Simulation summary

Compound & Symmetry & System & Method & Remark & Lattice thermal conductivity along the a axis within a single 100 nm grain [W m-1 K-1] & b-axis lattice thermal conductivity of a single 100 nm grain [W m-1 K-1] & Lattice thermal conductivity along the c axis within a single 100 nm grain [W m-1 K-1] \\
\hline
BaAu2GeS4 & I222 & at 600 K & r2SCAN+rVV10 & - & 1.0 & 0.33 & 0.53 \\
TbBS₃ & Pna2₁ & for T = 600 K & r²SCAN & - & 0.94 & 0.80 & 1.0 \\
CrSnIrO6 & P42nm & at 600 K & r2SCAN+U & - & 8.1 & 8.1 & 8.5 \\
MgCaBaAs₂ & Cmc2₁ & for T = 300 K & r2SCAN+rVV10 & - & 2.1 & 1.2 & 1.5 \\
Cu₂Y₂O₅ & Pnma & for T = 600 K & r²SCAN & - & 2.4 & 2.6 & 2.3 \\
CaGeS₂ & Pmc2₁ & for T = 300 K & r²SCAN & - & 2.8 & 2.2 & 1.4 \\
MnRbSb & P4/nmm & for T = 300 K & r2SCAN+rVV10 & - & 3.2 & 3.2 & 0.93 \\
AlCdGd₃S₇ & P6₃ & for T = 600 K & r²SCAN & - & 0.67 & 0.67 & 0.87 \\
GaOCl & Pmmn & for T = 300 K & r2SCAN+rVV10 & - & 8.4 & 7.8 & 0.63 \\
MoSr₃O₆ & R-3 & for T = 300 K & r²SCAN & - & 3.3 & 3.3 & 2.7 \\
Co3(BO3)2 & Pnnm & at 300 K & r2SCAN+U & - & 5.0 & 4.8 & 4.2 \\
CaLaMgAl2Si3O12(OH) & P21/m & at 600 K & r²SCAN & - & 1.9 & 2.5 & 1.9 \\
tsumgallite (GaO₂H) & - & for T = 600 K & r²SCAN & - & 3.3 & 6.7 & 3.5 \\
SrGa₂P₄O₁₄ & P-1 & for T = 300 K & r²SCAN & - & 2.8 & 2.9 & 2.1 \\
Ba6SeS5 & C2/m & at 300 K & r2SCAN+rVV10 & - & 2.9 & 2.7 & 2.9 \\
Ga₂TeS₂ & Cc & for T = 300 K & r2SCAN+rVV10 & - & 2.3 & 1.9 & 3.1 \\
Gd11Y5O24 & C2 & at 300 K & r²SCAN & - & 4.2 & 4.5 & 4.5 \\
BiYCa₂O₆ & R3 & for T = 300 K & r²SCAN & - & 4.5 & 4.5 & 4.1 \\
AlCuCa₂O₅ & Ima2 & for T = 600 K & r²SCAN & - & 1.9 & 2.3 & 2.5 \\
TiBa₂OF₆ & Cc & for T = 300 K & r²SCAN & - & 1.3 & 1.0 & 1.8 \\
ordered Ba₁.₅Ca₀.₅Sn & Ibam & for T = 300 K & r²SCAN & - & 0.60 & 0.66 & 0.92 \\
NiGeSe₃ & C2/m & for T = 600 K & r2SCAN+rVV10 & - & 0.39 & 7.6 & 0.41 \\
Bi₂BaO₆ & P-31m & for T = 300 K & r²SCAN & - & 3.6 & 3.6 & 1.9 \\
Sr₆CaZrB₆O₁₈ & R-3 & for T = 300 K & r²SCAN & - & 1.1 & 1.1 & 1.4 \\
Fe₂Ca₂O₅ & Pnma & for T = 300 K & r2SCAN+U & - & 2.6 & 2.8 & 2.9 \\
apatite-type La₃Ba₂Si₃O₁₂F & - & for T = 300 K & r²SCAN & - & 1.7 & 1.7 & 1.9 \\
CdI2-type SiS₂ & - & for T = 300 K & r2SCAN+rVV10 & - & 24 & 24 & 1.2 \\
SrP₃ & C2/m & for T = 600 K & r²SCAN & - & 0.99 & 1.2 & 1.2 \\
benitoite-type TiBaSi₃O₉ & - & for T = 300 K & r²SCAN & - & 1.9 & 1.9 & 3.8 \\
SnHgCu₂Se₂S₂ & Fmm2 & for T = 300 K & r²SCAN & - & 1.1 & 1.1 & 0.72 \\
Ir₃Ca₅O₁₂ & P-62m & for T = 600 K & r²SCAN & metallic, and in good metals electrons carry most of the heat; the lattice part leaves out scattering by electrons, so may be too high & 1.9 & 1.9 & 9.0 \\
MgLa₆Ge₂S₁₄ & P3 & for T = 600 K & r²SCAN & - & 0.83 & 0.83 & 1.1 \\